Q: What does DFT-PBEsol give for the band of the Ge-H stretch of GeH bonded to three Si (one mode per cell) at the reacting site after the step H* + H* → H2(g) (with one atom from each of two neighbouring top atoms that aren't dimerised (SiH-H and GeH-H); each site atom also has an outer H) on H-passivated Si(001)-2×1 (supercell cross-section 2.4 nm²) (remark: not checked against measurements; the product may have lower forms)?
A: The infrared intensity (per cell, field normal to the surface) is 20 km/mol.

Q: What does r2SCAN+rVV10 give for the band of the symmetric Si-H stretch of SiH2 bonded to I and O (one mode per cell) at the reacting site before the step O-SiH2I* + H2O → O-SiH2(OH)* + HI (earlier: SiH2I2 binds at O-H and loses I as HI) on alpha-cristobalite SiO2 (101) surface carrying 4.9 × 10¹⁴ single silanols/cm² (supercell cross-section 1.6 nm²) (remark: not checked against measurements)?
A: The infrared intensity (per cell, field normal to the surface) is 6.2 km/mol.